Computed values

With HSE06, we obtain for cubic Na₆CoF₈ [Fm3̄m] a calculated band gap of 5.13 eV. With HSE06, we obtain for rhombohedral manganese fluorosilicate [R3̄] a calculated band gap of 6.92 eV. Calculations on orthorhombic NaBaAlF₆ [Pna2₁] with r2SCAN yield a calculated band gap of 8.11 eV. Calculations on tetragonal MgIr₂Ge₂ [P4/nmm] with r2SCAN yield a calculated band gap of 0.00 eV. Calculations on KAu3S2 [P-3m1] with r²SCAN+rVV10 yield a calculated band gap of 1.59 eV. Calculations on orthorhombic SrFeOSe [Pnma] with HSE06 yield a calculated band gap of 2.74 eV. Calculations on zircon-type calcium chromate with HSE06 yield a calculated band gap of 3.70 eV. Calculations on Cs2LiTlCl6 [Fm-3m] with r²SCAN+rVV10 yield a calculated band gap of 2.06 eV. Calculations on AgMn2Se4 [Fd-3m] with r2SCAN yield a calculated band gap of 0.00 eV. Calculations on Ba2YUS6 [P21/c] with HSE06 yield a calculated band gap of 2.61 eV. With HSE06, we obtain for RbSnVCl6 [P312] a calculated band gap of 1.80 eV. Calculations on tetragonal PrNi₂Sn₂ [I4/mmm] with r2SCAN (remark: 4f levels left out) yield a calculated band gap of 0.00 eV. Calculations on hexagonal HfRhSn [P6̄2c] with r2SCAN yield a calculated band gap of 0.00 eV. With HSE06, we obtain for Sn3Te2S [C2/c] a calculated band gap of 0.00 eV. With HSE06, we obtain for orthorhombic Li₅WBr₈ [Cmmm] a calculated band gap of 3.35 eV. Calculations on cubic Ir₂Si [Fm3̄m] with HSE06 yield a calculated band gap of 0.00 eV. Calculations on Rb2HI [R-3m] with r²SCAN+rVV10 yield a calculated band gap of 3.79 eV. Calculations on trigonal LiAg₄Cl₅ [P3m1] with r²SCAN+rVV10 yield a calculated band gap of 1.41 eV. Calculations on monoclinic Fr₂SnTeSe₂ [C2/m] with r²SCAN+rVV10 yield a calculated band gap of 1.76 eV. With HSE06, we obtain for tetragonal Li₂SrSiTe₄ [I4̄2m] a calculated band gap of 1.26 eV. With HSE06, we obtain for monoclinic Cs₂Sb₄S₇ [P2₁/c] a calculated band gap of 2.27 eV. Calculations on tetragonal strontium hafnate [P4/mbm] with HSE06 yield a calculated band gap of 5.31 eV. Experimentally, SrHfO3 (cubic perovskite, Pm-3m) has a band gap of 6.1 eV. With r2SCAN, we obtain for Ag5Zn6 [Immm] a calculated band gap of 0.00 eV. Calculations on orthorhombic calcium indium sulfide [Cccm] with HSE06 yield a calculated band gap of 3.11 eV. As measured, CaIn2S4 (Fd-3m) has a band gap of 1.98 eV. With HSE06, we obtain for rhombohedral Cu₂NiSn₃S₈ [R3̄m] a calculated band gap of 1.34 eV. With r²SCAN+rVV10, we obtain for Tl3Br5Cl [C2/m] a calculated band gap of 1.09 eV. Calculations on triclinic C₁₆H₂₀MnN₁₀O₄S₂ [P1̄] with HSE06 yield a calculated band gap of 3.32 eV. Calculations on trigonal Sr₃Cu₂FeO₉ [P3̄m1] with HSE06 yield a calculated band gap of 0.00 eV. With HSE06, we obtain for LaAl(PO4)2 [P-3] a calculated band gap of 7.43 eV. With HSE06, we obtain for trigonal AgNi₂S₃ [P3̄m1] a calculated band gap of 0.28 eV. With HSE06, we obtain for trigonal Na₂UBr₆ [P3̄m1] a calculated band gap of 2.91 eV. With HSE06, we obtain for C4H10O3S [P21/c] a calculated band gap of 6.08 eV.